DFT results

DFT-PBEsol gives hexagonal LiO in P63/mmc (-0.75% biaxial strain in the (0001) plane) an elastic strain energy of 0.919 meV per atom and an average in-plane stress (σ_xx + σ_yy)/2 (tensile > 0) of -1.772 GPa.
MACE-MPA-0+D3(BJ) (machine-learned potential) gives Y3GaO6 in Cmc21 (-0.5% uniaxial strain along [001]) an elastic strain energy of 0.254 meV per atom and a longitudinal stress in uniaxial tension (+) or compression (−) of -1.215 GPa.
DFT-PBE predicts that monoclinic GeSiO4 in C2, monoclinic (uniaxial strain ∥ [001]: -3%) has an elastic strain energy of 2.604 meV per atom and a longitudinal stress in uniaxial tension (+) or compression (−) of -1.589 GPa.
PET-OMat-S (machine-learned potential) predicts that tetragonal Zr3HfO8 in P-4m2, tetragonal (uniaxial strain ∥ [001]: +2.4%) has an elastic strain energy of 4.674 meV per atom and a longitudinal stress in uniaxial tension (+) or compression (−) of 5.199 GPa.
DFT-PBEsol predicts that CdZn3S3Se in P3m1 (+4.5% biaxial strain in the (0001) plane) has an elastic strain energy of 30.99 meV per atom and an average in-plane stress (σ_xx + σ_yy)/2 (tensile > 0) of 5.028 GPa.
DFT-PBE predicts that tetragonal Ga3Rb in I-4m2, tetragonal ((100) in-plane biaxial strain of +2.4%) has an elastic strain energy of 4.576 meV per atom and an average in-plane stress (σ_xx + σ_yy)/2 (tensile > 0) of 1.158 GPa.
PET-MAD-S 1.6 (machine-learned potential) gives cubic Zr2SrBaO6 in Fm-3m, cubic (+1.6% equibiaxial strain in (111), other strain components zero) an elastic strain energy of 8.148 meV per atom and an average in-plane stress (σ_xx + σ_yy)/2 (tensile > 0) of 5.423 GPa.
Stillinger-Weber (force field) gives monoclinic ZnCd3S2Se2 in Pm, monoclinic (+2.4% equibiaxial strain in (001), other strain components zero) an elastic strain energy of 13.22 meV per atom and an average in-plane stress (σ_xx + σ_yy)/2 (tensile > 0) of 3.392 GPa.
PET-OMat-S (machine-learned potential) predicts that orthorhombic Co2Fe5 in Fmmm, orthorhombic ((001) in-plane biaxial strain of -1.2%) has an elastic strain energy of 3.287 meV per atom and an average in-plane stress (σ_xx + σ_yy)/2 (tensile > 0) of -3.928 GPa.
PET-OMAD-S (machine-learned potential) gives Pb2SO5 in C2/m (+1% biaxial strain in the (001) plane) an elastic strain energy of 0.874 meV per atom and an average in-plane stress (σ_xx + σ_yy)/2 (tensile > 0) of 0.876 GPa.
AM05 predicts that sphalerite-type cadmium(II) telluride (uniaxial strain ∥ [001]: +2.4%) has an elastic strain energy of 1.499 meV per atom and a longitudinal stress in uniaxial tension (+) or compression (−) of 0.639 GPa.
PET-MAD-S 1.6 (machine-learned potential) gives SnGe2Si3N8 in Pm (+1.2% biaxial strain in the (010) plane) an elastic strain energy of 4.183 meV per atom and an average in-plane stress (σ_xx + σ_yy)/2 (tensile > 0) of 4.680 GPa.
PET-OMat-S (machine-learned potential) predicts that rhombohedral Ti4ZrN5 in R-3m, rhombohedral (uniaxial strain ∥ [0001]: +2%) has an elastic strain energy of 4.161 meV per atom and a longitudinal stress in uniaxial tension (+) or compression (−) of 6.675 GPa.
SevenNet-0 (machine-learned potential) gives Pt7PdGeSi7 in Pm (-0.75% uniaxial strain along [001]) an elastic strain energy of 0.223 meV per atom and a longitudinal stress in uniaxial tension (+) or compression (−) of -0.566 GPa.
DFT-PBEsol predicts that rock-salt tin monotelluride ((110) in-plane biaxial strain of +2%) has an elastic strain energy of 6.478 meV per atom and an average in-plane stress (σ_xx + σ_yy)/2 (tensile > 0) of 1.703 GPa.
PET-OMAD-S (machine-learned potential) gives orthorhombic ZnMgO2 in Pmn21, orthorhombic ((001) in-plane biaxial strain of +2%) an elastic strain energy of 5.456 meV per atom and an average in-plane stress (σ_xx + σ_yy)/2 (tensile > 0) of 3.467 GPa.
DFT-r2SCAN gives hexagonal PbMgLi2 in P63/mmc, hexagonal ((10-10) in-plane biaxial strain of -2.4%) an elastic strain energy of 5.428 meV per atom and an average in-plane stress (σ_xx + σ_yy)/2 (tensile > 0) of -1.669 GPa.
DFT (LDA) predicts that tetragonal SnSi2 in I-4m2, tetragonal ((110) in-plane biaxial strain of +1.6%) has an elastic strain energy of 4.599 meV per atom and an average in-plane stress (σ_xx + σ_yy)/2 (tensile > 0) of 1.903 GPa.
DFT-PBE predicts that corundum-type indium sulphide ((0001) in-plane biaxial strain of +2.4%) has an elastic strain energy of 10.63 meV per atom and an average in-plane stress (σ_xx + σ_yy)/2 (tensile > 0) of 3.048 GPa.
PET-OMat-S (machine-learned potential) predicts that orthorhombic SnHfO4 in Cmmm, orthorhombic ((100) in-plane biaxial strain of +1.6%) has an elastic strain energy of 9.555 meV per atom and an average in-plane stress (σ_xx + σ_yy)/2 (tensile > 0) of 7.288 GPa.
DFT (LDA) predicts that B2 PdMg (uniaxial strain ∥ [001]: +3%) (remark: doubtful) has an elastic strain energy of -4.290 meV per atom.
CHGNet 0.3.0 (machine-learned potential) predicts that monoclinic GaAlB4N6 in Pm, monoclinic ((001) in-plane biaxial strain of -3%) has an elastic strain energy of 20.58 meV per atom and an average in-plane stress (σ_xx + σ_yy)/2 (tensile > 0) of -14.29 GPa.
PET-OMat-S (machine-learned potential) predicts that rhombohedral PtLiF6 in R-3, rhombohedral ((0001) in-plane biaxial strain of +0.75%) has an elastic strain energy of 0.137 meV per atom and an average in-plane stress (σ_xx + σ_yy)/2 (tensile > 0) of 0.163 GPa.
RPBE+D4 gives trigonal ZnMg2O3 in P-3m1, trigonal (-3.6% [0001] uniaxial strain, lateral dimensions fixed) an elastic strain energy of 12.61 meV per atom and a longitudinal stress in uniaxial tension (+) or compression (−) of -11.85 GPa.